DFT (PBEsol) run on PbTe2 in Pa-3, (001) surface, 15.3 Å film finished: IP = 4.26 eV
mBEEF run on AgP₃O₈ in C2/m, (1 1 0) surface plane, 4.1 Å thick film finished: IP = 7.40 eV
DFT (PBEsol) run on LiBaP in P6₃/mmc, (112̄0) surface plane, 11.2 Å thick film finished: IP = 2.99 eV
MVS run on NaCdAs in Pnma, (010) surface, 8.9 Å film finished: IP = 4.24 eV
DFT-LDA run on AuPS₂ in Pm, 2D sheet, 3-layer slab (remark: doubtful) finished: IP = 4.62 eV
DFT (PBEsol) run on Sr₂V₂O₇ in C2/m, (1 1 0) surface plane, 11.8 Å thick film finished: IP = 6.16 eV
DFT-LDA run on HfPtS3Se, sheet (remark: doubtful) finished: IP = 6.30 eV
DFT (r2SCAN) run on BaCaCdPAs in Cmc21, (100) surface, 6.5 Å film finished: IP = 3.70 eV
WC run on YBiO₂I₂, 2D sheet (remark: doubtful) finished: IP = 6.07 eV
hybrid DFT (HSE06) run on GeBi2S2Te2 in R3m, sheet, 1 layer (remark: doubtful) finished: IP = 5.12 eV
DFT (r2SCAN) run on LaCoO₃ in Pnma, (1 0 0) surface plane, 5.3 Å thick film finished: IP = 4.79 eV
HISS run on CaBiO₃ in P2₁/c, (0 1 0) surface plane, 9.0 Å thick film finished: IP = 6.39 eV